We ran one-shot HSE06 on r²SCAN+rVV10 orbitals and geometries on a freestanding (100)-oriented ZrO$_2$ thin film 6 cation layers thick, cut from the ferroelectric orthorhombic Pca2_1 phase (polar axis: c, surface substitution: one O by 2 F, substitutions per face: 1, cell area: 26 Å²) (remark: not checked against measurements; the bare film is only metastable) and found that its reaction energy ΔE$_r$ of the pristine film with HF, releasing H$_2$O, per O replaced by 2 F (negative if favourable) is -2.401 eV and its ionisation potential shift relative to the clean slab (measured from the bulk valence band maximum, averaged over the two faces) is 0.40 eV.